Task: estimate the DFT-PBEsol result for an In substitutional on Ge (In_{Ge}) in tetragonal La₄GeAs₂ (I-42d, #122) (substituted fraction x = 1/4).
Answer: near-Fermi-level density of states (DOS, window half-width ≈ 0.4 eV) 0.780 states/eV per atom

Q: What does DFT (LDA) give for a Sb substitutional on Pb (Sb_{Pb}) (site 2 of 2) in hexagonal lead monoxide (P6₃mc, #186) (substituted fraction x = 1/16)?
A: The substitution energy is 0.50 eV.

Task: estimate the r2SCAN+SOC result for a neutral Sn vacancy defect (Vac_{Sn}) in tetragonal SnGa₂Au₅La (P4/mmm, #123) (supercell size: 36 atoms, reference: pure elements) (remark: doubtful: it includes the strain energy of another functional's geometry).
Answer: defect formation enthalpy ΔH_f 0.52 eV

Q: What does MGGAC give for a (110) film of Al₂Ca₄N (around 8 Å in thickness, indices relative to the ordered structure's axes, outermost Ca exchanged for Ba)?
A: The work function Φ is 2.19 eV.

Task: estimate the OFR2 result for monoclinic Hg₂Cd₃S₃Se₂ (C2, #5) (remark: doubtful: the gap is so narrow that the bands may be inverted).
Answer: electron band mass 0.04 m_0

Q: What does r2SCAN+SOC give for a neutral Sc-on-In antisite (Sc_{In}) (12-fold site) in tetragonal In₅AuSc (P4/mmm, #123) (supercell size: 28 atoms, reference: pure elements) (remark: doubtful: it includes the strain energy of another functional's geometry)?
A: The defect formation enthalpy ΔH_f is -1.30 eV.

Task: estimate the DFT (LDA) result for a Cu substitutional on Zn (Cu_{Zn}) (site 3 of 4) in monoclinic Zn₄Cd₃O₇ (Cm, #8) (substituted fraction x = 1/12).
Answer: calculated E_LUMO − E_HOMO 0.000 eV

Task: estimate the DFT-PBEsol result for the (010) surface of CoAsS (Pmn21) (18.1 Å film).
Answer: surface energy γ 1.92 J/m2

Task: estimate the PBEsol+D3(BJ) result for a neutral Bi-on-Br antisite in CsSrBiBr6 (P312) (27-atom cell, from the pure elements) (remark: doubtful: it includes the strain energy of another functional's geometry).
Answer: defect formation enthalpy ΔH_f 4.11 eV

Task: estimate the DFT-r2SCAN result for a neutral Pd vacancy (12-fold site) in CaPd3Ge2 (P63/mmc) (36-atom cell, from the pure elements).
Answer: defect formation enthalpy ΔH_f 1.20 eV

Task: estimate the DFT-HSE06 result for the (101) surface of Ti4Rh5Al (P4/mmm) (8.6 Å film).
Answer: near-Fermi-level density of states (DOS, window half-width ≈ 0.2 eV) 0.396 states/eV per atom

Task: estimate the DFT-PBEsol result for tetragonal AlTlAg₂S₄ (I-4, #82).
Answer: incompressibility 65 GPa